First-principles data

According to r2SCAN on HSE06 geometries, the Se-H pair (Se_Si–Hᵢ) in diamond cubic Si (charge 0, spin 1/2, about C3v symmetry, nucleus: Si with 4 Si at 2.35 to 2.36 Å, 3.86 Å from the atom with the most spin, mean of 3 alike) (remark: the cell is far too small for this state) has a net unpaired spin inside the atomic Voronoi polyhedron of 0.010 electrons.
According to DD-PBE0 on HSE06 geometries, a Ta-for-Hf substitution (Ta_Hf) in Hf1 O2 (space group Pca2₁, no. 29) (charge -2, spin 1/2, about C1 symmetry, nucleus: Hf with 7 O at 2.04 to 2.24 Å, 3.38 Å from the atom with the most spin) (remark: this charge is never the stable one; the electron may be partly the host's own) has a net unpaired spin inside the atomic Voronoi polyhedron of 0.009 electrons.
At the r2SCAN on HSE06 geometries level, the F-W pair (F_O–W_Hf) in Hf1 O4 Zr1 (space group Pc, no. 7) (polar orthorhombic phase, Hf and Zr in alternate (001) planes, charge +1, spin 1, on the O site with 2 Hf and 1 Zr at a mean 2.11 Å, about C1 symmetry, nucleus: O with 1 W at 2.07 Å, 2 Zr at 2.15 to 2.28 Å and 1 Hf at 2.23 Å, 2.07 Å from the atom with the most spin) shows a net unpaired spin inside the atomic Voronoi polyhedron of 0.067 electrons.
At the PBEsol on HSE06 geometries level, the complex formed by an As-for-Si substitution and a vanadium-for-Si substitution in 4H-SiC (space group P6₃mc, no. 186) (4H polytype, charge +1, spin 1/2, on the hexagonal site of Si and the quasi-cubic site of Si, about Cs symmetry, nucleus: Si with 4 C at 1.87 to 1.90 Å, 3.04 Å from the atom with the most spin) shows a net unpaired spin inside the atomic Voronoi polyhedron of 0.014 electrons.